Q: What does r2SCAN give for Mg8Pd2Pt [Immm, orthorhombic]?
A: The shear modulus is 32.4 GPa, the E-modulus is 84.4 GPa, the lateral contraction ratio ν is 0.30, the crystal density is 4.98 g/cm3, the B is 71.2 GPa and the Ranganathan–Ostoja-Starzewski anisotropy index is 1.2.

Task: estimate the r²SCAN+U result for Ni2MnTi3(PO4)6 [R3].
Answer: shear modulus 58.6 GPa, E-modulus 153 GPa, lateral contraction ratio ν 0.31, crystal density 3.38 g/cm3, B 132 GPa and Ranganathan–Ostoja-Starzewski anisotropy index 0.08